Calculated properties

Q: What does r²SCAN+rVV10 give for untwisted double-layer WSe2 with staggered AbA BcB stacking order (sites lettered from the bottom, anions in capitals, in an applied vertical field D/ε0, positive upward, atoms held fixed) (remark: not checked against measurements)?
A: The out-of-plane electronic polarizability per area over ε0 (slope of the potential step against the field) is 11.07 Å.

Task: estimate the rev-vdW-DF2 result for the SWSe/SeWS bilayer of Janus WSSe in the AbA BcB configuration (sites lettered from the bottom, anions in capitals, in an applied vertical field D/ε0, positive upward, atoms held fixed) (remark: not checked against measurements).
Answer: out-of-plane electronic polarizability per area over ε0 (slope of the potential step against the field) 10.84 Å